When MgLuPt2Al2 (space group P-3m1) is calculated with HSE06, the mean density of states in a window of roughly ±0.2 eV centred on EF is 0.367 states/eV per atom.
When Zr4Ti3HfN2 (space group Fmmm) is calculated with HSE03, the mean density of states in a window of roughly ±0.2 eV centred on EF is 0.762 states/eV per atom.
We ran vdW-DF3-opt2 on PtRh2Mo3 (space group P-6m2) and found that its mean density of states in a window of roughly ±0.2 eV centred on EF is 0.871 states/eV per atom, its polycrystalline shear modulus in the Voigt-Reuss-Hill approximation is 108.3 GPa, its isotropic Young's modulus in the Voigt–Reuss–Hill (VRH) scheme is 287.9 GPa, its C11 is 394.1 GPa, its C12 is 254.8 GPa and its C13 is 175.2 GPa.
When AlGa4N4As (space group I-4m2) is calculated with PBEsol, the mean density of states in a window of roughly ±0.2 eV centred on EF is 0.092 states/eV per atom, the polycrystalline shear modulus in the Voigt-Reuss-Hill approximation is 69.01 GPa, the isotropic Young's modulus in the Voigt–Reuss–Hill (VRH) scheme is 179.4 GPa, the C11 is 251.4 GPa, the C12 is 88.58 GPa and the C13 is 119.3 GPa.
When ZnPtSc (space group Cmcm) is calculated with PBEsol, the mean density of states in a window of roughly ±0.2 eV centred on EF is 0.493 states/eV per atom, the direction-averaged Drude plasma frequency is 4.972 eV and the direction-averaged resistivity scaling figure of merit (ρ0λ) is 12.53 10⁻¹⁶ Ω m².
We ran HSEsol on Ti4ZrN4 (space group I4/m) (on the lattice of Hf4ZrN4) and found that its mean density of states in a window of roughly ±0.2 eV centred on EF is 0.434 states/eV per atom.
When Zn2Rh4HfSi (space group P4/mmm) is calculated with r2SCAN, the mean density of states in a window of roughly ±0.2 eV centred on EF is 0.203 states/eV per atom.
When AgNiSc2 (space group Fm-3m) is calculated with PBEsol, the mean density of states in a window of roughly ±0.2 eV centred on EF is 0.763 states/eV per atom, the avg. Fermi velocity vF is 4.750 10⁵ m/s, the polycrystalline shear modulus in the Voigt-Reuss-Hill approximation is 33.96 GPa, the isotropic Young's modulus in the Voigt–Reuss–Hill (VRH) scheme is 92.00 GPa, the C11 is 142.4 GPa and the C12 is 86.88 GPa.
We ran r2SCAN+rVV10 on Fe2CrCSn (space group P4/mmm) (uniaxial [001] strain of +3%, laterally clamped) and found that its mean density of states in a window of roughly ±0.2 eV centred on EF is 0.681 states/eV per atom, its spin polarization around the Fermi energy is -10.87 % and its maximum local spin moment is 2.823 Bohr magnetons.
We ran HISS on Al3Ag2Sr (space group P6/mmm) and found that its mean density of states in a window of roughly ±0.2 eV centred on EF is 0.243 states/eV per atom, its polycrystalline shear modulus in the Voigt-Reuss-Hill approximation is 52.86 GPa, its isotropic Young's modulus in the Voigt–Reuss–Hill (VRH) scheme is 127.3 GPa, its C11 is 135.8 GPa, its C12 is 37.50 GPa and its C13 is 35.51 GPa.
When FeB-type HfSi is calculated with PBEsol, the mean density of states in a window of roughly ±0.2 eV centred on EF is 0.223 states/eV per atom, the polycrystalline shear modulus in the Voigt-Reuss-Hill approximation is 101.1 GPa, the isotropic Young's modulus in the Voigt–Reuss–Hill (VRH) scheme is 251.1 GPa, the Poisson's ratio (Voigt–Reuss–Hill average) is 0.241, the longitudinal sound speed in the polycrystalline material is 5.376 km s⁻¹ and the aggregate shear-wave velocity VS is 3.138 km s⁻¹.
We ran PBEsol on InNiRhCd (space group F-43m) and found that its mean density of states in a window of roughly ±0.2 eV centred on EF is 0.607 states/eV per atom and its avg. Fermi velocity vF is 4.582 10⁵ m/s.
We ran PBEsol on NiRu2Mo (space group P-6m2) and found that its mean density of states in a window of roughly ±0.2 eV centred on EF is 1.317 states/eV per atom, its avg. Fermi velocity vF is 3.079 10⁵ m/s, its polycrystalline shear modulus in the Voigt-Reuss-Hill approximation is 120.5 GPa, its isotropic Young's modulus in the Voigt–Reuss–Hill (VRH) scheme is 316.8 GPa, its C11 is 442.4 GPa and its C12 is 210.4 GPa.
When Ga2La (space group Fd-3m) is calculated with AM05, the mean density of states in a window of roughly ±0.2 eV centred on EF is 0.583 states/eV per atom.
When YRu2GeSi (space group I4mm) (+3% biaxial strain in the (001) plane) is calculated with PBEsol (remark: doubtful: the average over energy may be far from the value at the Fermi level itself, and can even change the other way), the mean density of states in a window of roughly ±0.2 eV centred on EF is 0.471 states/eV per atom.
We ran mBEEF on AlHf2O (space group P6_3/mmc) (cell parameters taken from Ti2AlO) and found that its mean density of states in a window of roughly ±0.2 eV centred on EF is 0.384 states/eV per atom.
We ran r2SCAN+D3(BJ)-ATM on SnPd5Se2 (space group I4/mmm) (-1.5% (001) biaxial strain) and found that its mean density of states in a window of roughly ±0.2 eV centred on EF is 0.359 states/eV per atom, its energy difference ΔE with respect to the unstrained lattice is 3.807 meV/atom and its mean in-plane normal stress in the tension-positive convention is -2.451 GPa.
We ran WC on IrTiGe (space group P-6m2) (uniaxial [0001] strain of +1.5%, laterally clamped) and found that its mean density of states in a window of roughly ±0.2 eV centred on EF is 0.730 states/eV per atom and its avg. Fermi velocity vF is 3.843 10⁵ m/s.
We ran v2-sregTM on AuInSb (space group R-3m) and found that its mean density of states in a window of roughly ±0.2 eV centred on EF is 0.392 states/eV per atom.
When RhNb3 (space group Fm-3m) is calculated with HSEsol, the mean density of states in a window of roughly ±0.2 eV centred on EF is 0.475 states/eV per atom and the avg. Fermi velocity vF is 3.826 10⁵ m/s.
We ran HSE06 on Ni2ScBaSi2 (space group P4mm) and found that its mean density of states in a window of roughly ±0.2 eV centred on EF is 0.518 states/eV per atom, its polycrystalline shear modulus in the Voigt-Reuss-Hill approximation is 23.02 GPa, its isotropic Young's modulus in the Voigt–Reuss–Hill (VRH) scheme is 58.44 GPa, its C11 is 121.2 GPa, its C12 is 17.08 GPa and its C13 is 38.53 GPa.
When Sc3InN2As2 (space group P3m1) is calculated with r2SCAN+SOC, the mean density of states in a window of roughly ±0.2 eV centred on EF is 0.389 states/eV per atom.
When Ru2Mo2CN (space group Imm2) is calculated with r2SCAN, the mean density of states in a window of roughly ±0.2 eV centred on EF is 0.647 states/eV per atom, the direction-averaged Drude plasma frequency is 3.675 eV and the direction-averaged resistivity scaling figure of merit (ρ0λ) is 11.88 10⁻¹⁶ Ω m².
We ran rMS-RPBEl on Nb3N (space group P-6m2) and found that its mean density of states in a window of roughly ±0.2 eV centred on EF is 0.720 states/eV per atom and its avg. Fermi velocity vF is 3.995 10⁵ m/s.
We ran PBEsol on Al3Zn2Mg (space group Cmmm) (cell parameters taken from MgZn2Ga3) and found that its mean density of states in a window of roughly ±0.2 eV centred on EF is 0.354 states/eV per atom.
We ran PBEsol on AuCrTe4 (space group P2/m) (remark: not the ground state) and found that its mean density of states in a window of roughly ±0.2 eV centred on EF is 0.351 states/eV per atom, its spin polarization around the Fermi energy is -28.98 % and its maximum local spin moment is 2.818 Bohr magnetons.
When Sc4P3S (space group Cmmm) is calculated with HSE06, the mean density of states in a window of roughly ±0.2 eV centred on EF is 0.192 states/eV per atom, the polycrystalline shear modulus in the Voigt-Reuss-Hill approximation is 75.41 GPa, the isotropic Young's modulus in the Voigt–Reuss–Hill (VRH) scheme is 182.8 GPa, the Poisson's ratio (Voigt–Reuss–Hill average) is 0.212, the longitudinal sound speed in the polycrystalline material is 7.739 km s⁻¹ and the aggregate shear-wave velocity VS is 4.677 km s⁻¹.
We ran BEEF-vdW on Zr3S5Te (space group P3m1) (+3% [11-20] uniaxial strain) and found that its mean density of states in a window of roughly ±0.2 eV centred on EF is 0.234 states/eV per atom, its energy difference ΔE with respect to the unstrained lattice is 6.695 meV/atom and its axial stress under uniaxial loading (tensile positive) is 2.817 GPa.
When Sc2ZnSi2 (space group P4/mbm) is calculated with PBEsol, the mean density of states in a window of roughly ±0.2 eV centred on EF is 0.272 states/eV per atom, the polycrystalline shear modulus in the Voigt-Reuss-Hill approximation is 77.34 GPa, the isotropic Young's modulus in the Voigt–Reuss–Hill (VRH) scheme is 186.2 GPa, the C11 is 171.6 GPa, the C12 is 69.37 GPa and the C13 is 67.68 GPa.
When CuAuBa2 (space group Fm-3m) is calculated with HSE06, the mean density of states in a window of roughly ±0.2 eV centred on EF is 0.887 states/eV per atom, the polycrystalline shear modulus in the Voigt-Reuss-Hill approximation is 12.67 GPa, the isotropic Young's modulus in the Voigt–Reuss–Hill (VRH) scheme is 32.67 GPa, the C11 is 46.07 GPa, the C12 is 15.77 GPa and the C44 is 11.24 GPa.
We ran r2SCAN+SOC on V2LaSi2C (space group P4/mmm) (cell parameters taken from LaMo2Si2C) and found that its mean density of states in a window of roughly ±0.2 eV centred on EF is 0.660 states/eV per atom.
We ran mBEEF on Sc2Ni2GeSi (space group P-6m2) (remark: doubtful) and found that its mean density of states in a window of roughly ±0.2 eV centred on EF is 0.426 states/eV per atom.